Simulation summary

Zr on C's site in 3C-SiC (space group F-43m) (charge +2, Zr relaxed off the site, like an interstitial beside a vacancy, no free-carrier scattering) was studied in PBEsol (partly with r²SCAN force constants) + T-matrix and Boltzmann transport (remark: the same calculation in r2SCAN missed its lab check on dopants that give free carriers; the defect's scattering is probably a little low; may not be converged in the phonon mesh; rough, as it's largely extrapolated to long waves; from a small supercell, whose images affect the defect strongly), where its lattice thermal conductivity κL (300 K, 1e21 defects/cm³) equals 48.2 W/mK.
Within HSE06, gallium-site arsenic (As_Ga) in GaSb (gallium(III) antimonide) (remark: a further charge may be stable) is found to have a lowest stable charge state q of 0.00 e.
AlCl3 on the bare p(2×2)-reconstructed Si(100) surface with buckled dimers (undissociated, 0.85 molecules/nm²) was studied in RPA@PBEsol//r²SCAN+rVV10 (remark: not checked against measurements; counts from the monomer, though the vapour can be largely dimers), where its binding energy to the surface (negative if bound) equals -1.95 eV.
the gas-phase dissociation GeMe3(NHtBu) → GeMe3 + NHtBu was studied in ωB97M-V//ωB97X-D3(BJ) (remark: not checked against measurements), where its ΔE_diss(0 K) equals 3.53 eV.
Within LC-ωPBE-D3(BJ)/SMD//B3LYP-D4 with no outer waters, the aqueous conversion of [Hf(C2H2O3)(OH)2(H2O)3] (pentagonal bipyramidal, singlet, ligand bound by 1 alcohol O and 1 carboxyl O) to [Hf(C2H2O3)(OH)2(H2O)2] (octahedral, singlet, ligand bound by 1 alcohol O and 1 carboxyl O) (balanced by liquid water; ligand, in any protonation state: glycolate) (remark: not checked against measurements) is found to have a standard Gibbs energy change at 25 °C of -15.6 kJ mol⁻¹.
a single Mg_Si defect 1.5 Å beneath the Si-terminated IrSi(011) surface (b < a < c setting) was studied in RPBE on rescaled rev-vdW-DF2 geometries (remark: the same calculation in rev-vdW-DF2 missed its lab check on pure metals; reference state: a whole plane shifted sideways, so it may depend on the slab's size), where its energy of segregation from the corresponding site 4.5 Å deep to this site (negative if favorable) equals 0.10 eV.
Gallium-site boron (B_Ga) in GaN (gallium mononitride) (defect charge q = 0, n_def = 1 × 10^20 cm^-3, orientation-averaged) was studied in r²SCAN + T-matrix and Boltzmann transport (remark: this method missed its lab check), where its phonon heat conductivity at a temperature of 200 K equals 240 W/mK, its phonon heat conductivity at a temperature of 400 K equals 115 W/mK and its phonon heat conductivity at a temperature of 600 K equals 78.1 W/mK.
the gas-phase dissociation InMe3(PH3) → InMe3 + PH3 was studied in ωB97M-V//ωB97X-D3(BJ) (remark: not checked against measurements), where its ΔE_diss(0 K) equals 0.28 eV.
a free pair of neutral bromine and palladium atoms (lowest electronic state found, head-on collision, vs. center-of-mass energy) was studied in scalar-relativistic LDA (remark: not checked against measurements), where its apsis of the collision at 1 eV equals 1.763 angstrom, its apsis of the collision at 3 eV equals 1.695 angstrom, its apsis of the collision at 10 eV equals 1.552 angstrom, its apsis of the collision at 30 eV equals 1.360 angstrom, its apsis of the collision at 100 eV equals 1.116 angstrom and its apsis of the collision at 300 eV equals 0.893 angstrom.
Within r²SCAN+rVV10, titanium-doped Hf0.5Zr0.5O2, antipolar orthorhombic phase (Pbca), dopant concentration 6.25% of cation sites (coherent with the (001) plane of the polar phase at 0% biaxial strain, in its own most stable orientation, one SQS supercell (Hf15Zr15Ti2O64)) is found to have an average volume per cation of 32.85 Å³ and a mean of the two in-plane normal stresses (positive in tension) of -0.4 GPa.
Within rev-vdW-DF2, S substituting for Mo at the coincidence interface of tetragonal MoSi2(110) with two sheets of graphene (1 solute per 0.71 nm², 4:13 surface-cell coincidence, twist 13.9°, graphene strain 2.1% and 1.8%) (remark: the same calculation in r2SCAN missed its lab check; an idealized interface, with no sites tried inside the graphene) is found to have a Rice-Wang embrittlement energy per solute atom, signed negative for embrittlers and positive for cohesion enhancers, solute ending up on the MoSi2 fracture surface of -1.57 eV.
the reaction CH2CHC(C)O* → CHCHC(C)O* + H* on Ru(10-15) was studied in harmonic transition-state theory on rev-vdW-DF2 (remark: this method missed its lab check on barriers), where its log₁₀ of the forward rate constant kf (s⁻¹) at 200 °C equals 4.3, its log₁₀ of the forward rate constant kf (s⁻¹) at 300 °C equals 5.9, its log₁₀ of the forward rate constant kf (s⁻¹) at 400 °C equals 7.0 and its log10 of the reverse rate constant in s⁻¹ at 300 °C, per site at unit coverages equals 5.0.
Within CCSD(T)//ωB97X-D3(BJ), the OH⁺ + RhO + 2e⁻ fragmentation channel of gas-phase RhO(OH) under electron impact (remark: not checked against measurements; some of this molecule's thresholds have a large triples correction) is found to have a reaction threshold energy from thermochemistry at 0 K of 16.16 eV.
Within HSE06 on r²SCAN geometries, an H atom (of a hydroxyl; nearest O at 0.972 and 2.04 Å; its O has Ga at 1.88 Å (which has 5 O), In at 2.42 Å (5 O)) at interstitial H (charge -1; as a hydroxyl; nearest metals Ga at 2.4 Å, In at 2.8 Å, In at 2.9 Å, In at 3.1 Å and Ga at 3.1 Å) in amorphous In-Ga-Zn oxide (In:Ga:Zn = 3:2:1) (remark: such values missed their lab check, which had only other elements; a learned potential made the glass; metals trap two of the electrons, and in HSE06 such forms are almost never as stable as charge +1; includes a lasting rearrangement of the glass) is found to have a quadrupolar coupling C_Q(²H) of 0.278 MHz and an EFG tensor asymmetry of 0.04.
The reaction N-H* + Ru(tmm)(CO)3 → N-Ru(CO)3(tmm·H)* (Ru(tmm)(CO)3 = tricarbonyl(trimethylenemethane)ruthenium) at a full inhibitor layer of acetic acid (bound by AcOH + NH2* → C2H3O2* + NH3; 4.3 per nm²), less one molecule per cell, on a-Si3N4 with an areal density of 4.3 per nm² for NH2 and 4.3 per nm² for NH (1.16 nm² surface unit cell, gas-phase pressure of 10 Pa) was studied in transition-state theory on ωB97M-V//r²SCAN+rVV10 (remark: not checked against measurements; from a constrained structure, not a true saddle; its edge-sharing tetrahedra may be unusually reactive; one patch of a glass that a learned potential made; the product can fall back, so it assumes a further step that takes 1 s; the slab has a lower form; the true top may be higher; with estimated vibrations), where its common logarithm of the net per-site reaction rate in s⁻¹ at 150 °C, competition from other reactions ignored equals -17.2, its common logarithm of the net per-site reaction rate in s⁻¹ at 250 °C, competition from other reactions ignored equals -16.5 and its common logarithm of the net per-site reaction rate in s⁻¹ at 350 °C, competition from other reactions ignored equals -16.0.
the gas-phase dissociation SnMe3(Me-amd) → SnMe2(Me-amd) + CH3 (Me-amd: N,N'-dimethylacetamidinato) was studied in B2GP-PLYP-D3(BJ)//ωB97X-D3(BJ) (remark: not checked against measurements), where its ΔE_diss(0 K) equals 2.84 eV.
The reaction [C11H19O2]* + Hf(NMe2)4 → NMe2* + [C11H19O2]Hf(NMe2)3 (Hf(NMe2)4 = tetrakis(dimethylamido)hafnium) at a full inhibitor layer of 2,2,6,6-tetramethyl-3,5-heptanedione (enol) (bound by Hthd + OH* → C11H19O2* + H2O; 1.4 per nm²) on amorphous SiO2 with 4.1 OH per nm² (1.45 nm² cell) was studied in ωB97M-V//r²SCAN+rVV10 (remark: not checked against measurements; one patch of a glass that a learned potential made; the reference layer relaxed to a lower form; the slab has a lower form), where its energy of the adsorbed products relative to the separated reactants equals -1.42 eV and its energy of the separated products relative to the separated reactants equals -0.71 eV.
Within r2SCAN, a Ga atom (bonded to 4 O and 1 H; to 4 O without the defect; 1.96 Å from the defect) at an O vacancy holding one H (charge -1; as H on metal; the missing O was bonded to 2 Ga and 1 Zn; nearest metals Zn at 1.9 Å, Ga at 2.0 Å, Ga at 2.7 Å, Ga at 3.2 Å and In at 3.4 Å) in amorphous In-Ga-Zn oxide (In:Ga:Zn = 1:3:2) (remark: not checked against measurements; a learned potential made the glass; metals trap two of the electrons, and in HSE06 such forms are almost never as stable as charge +1; without the cell's charged background, about 0.2 eV higher per unit of positive charge; with the core hole its sign may differ) is found to have an initial-state gallium 1s core-electron binding energy minus its mean value in the film without defects of 0.02 eV and an initial-state gallium 1s core-electron binding energy minus that of the same atom without the defect of 0.13 eV.
a free pair of neutral hafnium and osmium atoms (pair energy minus the sum of the isolated-atom energies, lowest state found) was studied in scalar-relativistic PBE0 (remark: not checked against measurements; lacks spin-orbit coupling, which matters here), where its pair potential V(r) at r = 1.8 Å equals -2.407 eV and its pair potential V(r) at r = 2 Å equals -4.490 eV.
A neutral Hf vacancy in HfB2 (space group P6/mmm) was studied in optB86b-vdW on r²SCAN geometries (remark: not checked against measurements; may not be converged with the cell's size), where its formation energy relative to bulk Hf equals 4.76 eV.
Within RPBE//rev-vdW-DF2, MoO2(NH)* decomposition to MoO(NH)* + O* over Mo/N-terminated β-Mo2N(001) (remark: the saddle has no imaginary mode on a rigid slab) is found to have an activation energy from the adsorbed reactant of 0.94 eV.
the aqueous oxidation of the Si-H bond of SiH-H on an edge of a ten-atom cage cut from silicon and capped with H, as on a (100) face (a cluster model of silicon) by H2O2 (reactants plus 3 explicit H2O, etchant conc. 1 M, multistep oxidative route) was studied in LC-ωPBE-D3(BJ)/SMD//B3LYP-D4 (remark: this method missed its lab check), where its largest free energy barrier at 25 °C measured from the reactants or any preceding minimum equals 158.4 kJ mol⁻¹ and its log10 k (Eyring, per bond, k in s⁻¹, 25 °C, 1 M etchant) equals -14.9.
O2 as a molecular interstitial in an amorphous oxide with cation composition In:Zn = 2:1 (relative to O2 in the gas phase, for EF at the conduction band minimum) was studied in r2SCAN (remark: a learned potential made the glass; not checked against measurements, and a related check on crystals missed; without dispersion), where its std. dev. of E_form over sites bordering voids at charge 0 equals 0.36 eV, its std. dev. of E_form over sites bordering voids at charge -1 equals 0.46 eV and its std. dev. of E_form over sites bordering voids at charge -2 equals 0.50 eV.
A Ga atom (bonded to 4 O; 3.15 Å from the defect) at interstitial H (charge -1; as a hydroxyl; nearest metals In at 2.4 Å, In at 2.7 Å, In at 2.7 Å, In at 2.8 Å and In at 3.0 Å) in In-Ga-O in the amorphous phase (In:Ga at. ratio 1:2) was studied in r2SCAN (remark: such values missed their lab check; a learned potential made the glass; it may ionize in a larger cell; metals trap two of the electrons, and in HSE06 such forms are almost never as stable as charge +1; includes a lasting rearrangement of the glass), where its C_Q(⁷¹Ga) equals -6.2 MHz and its EFG tensor asymmetry equals 0.31.